Compound & Case & Method & Remark & Trap energy ET − Ev in In0.5Ga0.5As band-edge reference, vertical transition +1 → 0 [eV] & Structural relaxation energy after vertical charging, q = +1 to q = 0 [eV] & Mass-weighted atomic displacement on charge capture or emission, ΔQ (+1/0) [amu^½ Å] \\
\hline
As_Al near the Al2O3/cation-terminated In0.5Ga0.5As(001) interface & 3.2 Å into the amorphous Al2O3 from interface 1, the upper cation-terminated (001) face of In0.5Ga0.5As against Al2O3, at a site bonded to 4 O & HSE & one site in one model; one charge is only metastable; not converged with the cell's size; this method missed its lab check; includes rebonding & 0.91 & 2.08 & 15.0 \\